DFT results

| compound | symmetry | case | functional | result |
|---|---|---|---|---|
| NbP2S8 | P-4n2, No. 118 | temperature: 300 K | r2SCAN meta-GGA | lattice thermal conductivity 1.8 W/(m K); isotopically pure lattice thermal conductivity 1.8 W/(m K); lattice thermal conductivity in 100 nm grains 1.2 W/(m K); lattice thermal diffusivity 1.3 mm²/s; isochoric heat capacity 1.36 MJ/(m³ K); heat capacity weighted anharmonic linewidth percent of frequency 1.2 |
| Gd(SeO3)Cl | Pnma, No. 62 | - | r2SCAN meta-GGA | volume 19 Å³ per atom |